α-cristobalite SiO2(101) surface with 4.9 single silanol groups per nm², band of the O-H stretch of OH bonded to Si (3 modes per cell) at the reacting site before the step O-H* + Hf(OMe)4 → O-Hf(OMe)3* + MeOH, supercell cross-section 1.6 nm² | PBEsol | mean length of the stretching bonds 0.979 Å
otherwise H-terminated Si(001)-2×1, band of the symmetric Si-H stretch of SiH2 bonded to Cl and Ge (one mode per cell) at the reacting site after the step SiH2Cl2(g) → SiH2Cl* + Cl* (at the two atoms of one dimer (bare Si and bare Ge)), supercell cross-section 2.4 nm² | r2SCAN+rVV10 (remark: the product may have lower forms) | mean length of the stretching bonds 1.484 Å | Cartesian force constant between the bond's two atoms (along the bond) 16.8 eV/Å²